Calculated properties

Formula & Symmetry & Case & Method & Remark & Result \\
\hline
RuAuSn4 & #123 & - & r2SCAN & - & N(E) within ~0.2 eV of EF 0.386 states/eV per atom; ħω_p (directional average) 4.491 eV; bare in-plane plasma frequency ωp,ab 4.708 eV; intraband plasma energy for polarisation parallel to the c axis 4.022 eV; direction-averaged ρλ 19.00 10⁻¹⁶ Ω m²; resistivity–mean free path product in the basal plane 17.83 10⁻¹⁶ Ω m² \\
BaAgInGa2 & #44 & - & LAK & - & N(E) within ~0.2 eV of EF 0.364 states/eV per atom \\
CoCuPd8 & Cmmm & - & GAM & - & N(E) within ~0.2 eV of EF 1.537 states/eV per atom; spin polarization P close to the Fermi level -66.42 %; maximum local spin moment 2.285 μB \\
TaPt & #38 & on the lattice of MoPt & r2SCAN & - & N(E) within ~0.2 eV of EF 0.877 states/eV per atom \\
IrPt4 & #87 & +2% uniaxial strain along [110] & vdW-DF-cx & - & N(E) within ~0.2 eV of EF 1.565 states/eV per atom; energy relative to the unstrained structure 3.735 meV/atom; uniaxial stress σ (positive in tension) 3.687 GPa \\
NbIrCo & #194 & at 12 GPa & optB86b-vdW & - & N(E) within ~0.2 eV of EF 0.771 states/eV per atom \\
Y2SiTe & #141 & - & r2SCAN & - & N(E) within ~0.2 eV of EF 0.131 states/eV per atom \\
ordered PbSi0.25Ge0.75 & #156 & - & optB88-vdW & - & N(E) within ~0.2 eV of EF 0.233 states/eV per atom \\
Fe3Co4Ge & P4/mmm & at 4 GPa & rev-vdW-DF2 & - & N(E) within ~0.2 eV of EF 0.852 states/eV per atom; spin polarization P close to the Fermi level -56.78 %; maximum local spin moment 2.758 μB \\
LiAgPtSn & #216 & on the lattice of LiMgPtSn & LDA & - & N(E) within ~0.2 eV of EF 0.307 states/eV per atom; Fermi-surface average of vF 10.50 10⁵ m/s \\
TaV5C3 & R3 & - & LDA & doubtful: the average over energy may be far from the value at the Fermi level itself, and can even change the other way & N(E) within ~0.2 eV of EF 0.464 states/eV per atom \\
SrMgCo2Si2 & #164 & - & PBEsol & - & N(E) within ~0.2 eV of EF 0.685 states/eV per atom; spin polarization P close to the Fermi level -3.76 %; isotropic shear modulus μ (Hill approximation) 57.91 GPa; Young's modulus (Voigt–Reuss–Hill average) 142.1 GPa; elastic stiffness c11 198.7 GPa; elastic stiffness c12 56.13 GPa \\
Zr3IrCuNiAl3 & #174 & - & HSE06 & - & N(E) within ~0.2 eV of EF 0.213 states/eV per atom \\
Zr2Nb2CN3 & #65 & - & PBEsol+SOC & - & N(E) within ~0.2 eV of EF 0.349 states/eV per atom \\
ordered Zr0.25Hf0.75C & #47 & on the lattice of ZrNb3C4 & optB88-vdW & - & N(E) within ~0.2 eV of EF 0.132 states/eV per atom \\
YMgPd6 & #123 & - & SOGGA & - & N(E) within ~0.2 eV of EF 0.927 states/eV per atom \\
Sc3Zn2Ga & #164 & - & MS1 & - & N(E) within ~0.2 eV of EF 0.707 states/eV per atom \\
Zr3VCN & Imm2 & on the lattice of Ti3VCN & LDA & - & N(E) within ~0.2 eV of EF 0.521 states/eV per atom \\
CuSn4 & #68 & - & HSE06 & - & N(E) within ~0.2 eV of EF 0.380 states/eV per atom \\
CrNi & #123 & - & HSE06 & - & N(E) within ~0.2 eV of EF 0.597 states/eV per atom; Fermi-surface average of vF 4.620 10⁵ m/s \\
Zr2CuSn & #123 & - & optPBE-vdW & - & N(E) within ~0.2 eV of EF 0.837 states/eV per atom; Fermi-surface average of vF 3.460 10⁵ m/s \\
MoIr2Al & #123 & - & PBEsol & - & N(E) within ~0.2 eV of EF 0.302 states/eV per atom; Fermi-surface average of vF 6.956 10⁵ m/s; isotropic shear modulus μ (Hill approximation) 169.2 GPa; Young's modulus (Voigt–Reuss–Hill average) 425.1 GPa; elastic stiffness c11 560.4 GPa; elastic stiffness c12 120.9 GPa \\
Ba2AuIn3 & #8 & - & PBEsol+D3(BJ) & - & N(E) within ~0.2 eV of EF 0.680 states/eV per atom \\
NiPdP & #189 & - & r2SCAN & - & N(E) within ~0.2 eV of EF 0.621 states/eV per atom \\
Co3Si & #221 & +0.75% biaxial strain in the (111) plane & LDA (VWN) & - & N(E) within ~0.2 eV of EF 1.623 states/eV per atom; Fermi-surface average of vF 1.662 10⁵ m/s; spin polarization P close to the Fermi level -36.13 %; maximum local spin moment 0.509 μB \\
WCu4 & I4/m & - & HSE06 & - & N(E) within ~0.2 eV of EF 0.448 states/eV per atom \\
LaSc2Ga3 & #123 & - & vdW-DF-cx & - & N(E) within ~0.2 eV of EF 0.501 states/eV per atom \\
Sc4Au3In & #166 & at 3 GPa & r²SCAN+D3(BJ)-ATM & - & N(E) within ~0.2 eV of EF 0.651 states/eV per atom \\
BaFeCoP2 & #119 & - & optB88-vdW+U & - & N(E) within ~0.2 eV of EF 0.464 states/eV per atom \\
Pd4GeSi & P4mm & on the lattice of Ni4GeSi & PBEsol & - & N(E) within ~0.2 eV of EF 0.120 states/eV per atom; ħω_p (directional average) 3.570 eV; bare in-plane plasma frequency ωp,ab 3.653 eV; intraband plasma energy for polarisation parallel to the c axis 3.397 eV; direction-averaged ρλ 29.68 10⁻¹⁶ Ω m²; resistivity–mean free path product in the basal plane 27.15 10⁻¹⁶ Ω m² \\
TiPdSi & #189 & - & r2SCAN & - & N(E) within ~0.2 eV of EF 0.515 states/eV per atom \\
CoTeI & #59 & +1.6% uniaxial strain along [100] & LDA & - & N(E) within ~0.2 eV of EF 0.491 states/eV per atom; energy relative to the unstrained structure 2.427 meV/atom; uniaxial stress σ (positive in tension) 1.941 GPa \\